Simulation summary

When BaMgCrF$_7$ (P2$_1$/c) is calculated with r²SCAN+U, the average net Bader charge per Ba atom is 1.77 e, the average net Bader charge per Mg atom is 1.79 e, the average net Bader charge per Cr atom is 2.06 e and the average net Bader charge per F atom is -0.80 e.

We ran r²SCAN on Cs$_2$TlBiF$_6$ (Fm$\bar{3}$m) and found that its conduction-band density-of-states effective mass is 1.2 m_0, its N$_c$ at 300 K is 3.5e+19 cm^-3, its energy distance from the lowest conduction band to the next is 0.00 eV, its effective hole mass is 0.42 m_0, its valence-band density-of-states effective mass is 0.41 m_0 and its valence band effective density of states N$_v$ at 300 K is 6.6e+18 cm^-3.

When PdV$_2$S$_4$ (P$\bar{1}$) is calculated with r²SCAN, the per-atom electron population of the occupied Pd(4d) states is 8.9, the occupied Pd 4d band center relative to the valence band maximum is -2.94 eV, the per-atom electron population of the occupied V(3d) states is 3.7, the occupied V 3d band center relative to the valence band maximum is -2.15 eV, the per-atom electron population of the occupied S(3p) states is 4.6 and the occupied S 3p band center relative to the valence band maximum is -3.70 eV.

When Rb$_2$PtP$_2$ (Cmcm) is calculated with r²SCAN+rVV10, the per-atom electron population of the occupied Rb(4p) states is 6.0, the occupied Rb 4p band center relative to the valence band maximum is -12.56 eV, the per-atom electron population of the occupied Pt(5d) states is 9.0, the occupied Pt 5d band center relative to the valence band maximum is -3.14 eV, the per-atom electron population of the occupied P(3p) states is 3.9 and the occupied P 3p band center relative to the valence band maximum is -3.41 eV.

We ran r²SCAN on Ag$_6$Au$_5$Sb (Immm) and found that its resistivity–mean free path product along the worst axis is 17.7 ×10⁻¹⁶ Ω m².

When TlPbAlF$_6$ (Imma) is calculated with r²SCAN, the average Bader volume per Tl atom is 31.7 Å^3, the average Bader volume per Pb atom is 20.9 Å^3, the average Bader volume per Al atom is 3.0 Å^3 and the average Bader volume per F atom is 15.0 Å^3.

When Sr$_2$Au$_5$Si$_3$ (Ibam) is calculated with r²SCAN, the Im ε$_{inter}$ at ħω = 0.5 eV is 111, the Im ε$_{inter}$ at ħω = 0.75 eV is 64, the Im ε$_{inter}$ at ħω = 1 eV is 38, the Im ε$_{inter}$ at ħω = 1.25 eV is 25, the Im ε$_{inter}$ at ħω = 1.5 eV is 20 and the Im ε$_{inter}$ at ħω = 2 eV is 15.

We ran r²SCAN+U on Tl$_2$PbV$_3$F$_{12}$ (C2/m) and found that its average net Bader charge per Tl atom is 0.90 e, its average net Bader charge per Pb atom is 1.64 e, its average net Bader charge per V atom is 1.97 e and its average net Bader charge per F atom is -0.78 e.